Computed values

At the WC level, monoclinic Mg2ScPd2 (C2/m, monoclinic) shows a formation energy per atom of -0.62 eV atom⁻¹.
At the DFT-LDA level, orthorhombic PdCd2Ga (Fmmm, orthorhombic) shows a density of states N(E) averaged over approximately EF ± 0.4 eV of 0.336 states/eV per atom.
At the r2SCAN meta-GGA level, cubic Mg4SSe3 (Pm-3m, cubic) (under uniaxial strain of +0.8% in the [110] direction) shows a mass per unit volume of 3.844 g/cc, an average nearest-neighbour interatomic distance of 2.695 Å, a min. Mg–1NN distance of 2.695 Å, a longest Mg bond length in the first coordination shell of 2.709 Å and a strain averaged over the two transverse directions of -0.169 %.
According to HSE06 hybrid DFT, rhombohedral ZnSnAs2 (R3m, rhombohedral) has a density of states N(E) averaged over approximately EF ± 0.2 eV of 0.015 states/eV per atom.
According to DFT (PBEsol), rhombohedral RbTaO3 (R-3, rhombohedral) (remark: doubtful: two programs disagree under PBEsol) has an average electron effective mass of 1.47 m_e.
According to PET-MAD-S 1.6 (machine-learned potential), tetragonal ScInN2 (I41/amd, tetragonal) has a cell volume per atom of 11.9 A^3/atom.
At the HSE06 hybrid DFT level, Nb3Fe (Fm-3m) (on the lattice of Nb3Ru) shows a density of states N(E) averaged over approximately EF ± 0.2 eV of 0.646 states/eV per atom, a degree of spin polarisation around EF of -33.30 % and a highest spin moment of any atom of 3.024 Bohr magnetons.
At the r2SCAN meta-GGA level, rhombohedral AuSiAs (R3m, rhombohedral) (under uniaxial strain of -1.5% in the [11-20] direction) (remark: without LO-TO splitting) shows a top zone-centre optical mode of 488 cm⁻¹.
According to MS0, trigonal Hf3S3Se2Te (P3m1, trigonal) has a density of states N(E) averaged over approximately EF ± 0.2 eV of 0.178 states/eV per atom.
According to HISS, tetragonal MnCo3Ga4 (P4/mmm, tetragonal) (under uniaxial strain of +3% in the [001] direction, other dimensions fixed) has a calculated bandgap energy of 0.00 eV.
According to HSE12s+SOC, orthorhombic NbMo5PtAl (Pmm2, orthorhombic) has a calculated bandgap energy of 0.00 eV.
At the DFT (PBEsol) level, trigonal BaLaCu2Sb2 (P-3m1, trigonal) shows a VRH Poisson's ratio of 0.257, a longitudinal wave velocity of the polycrystalline aggregate of 4.052 km s⁻¹, a polycrystalline transverse sound velocity of 2.317 km s⁻¹ and a Debye temperature ΘD from the average sound velocity of 259.0 K.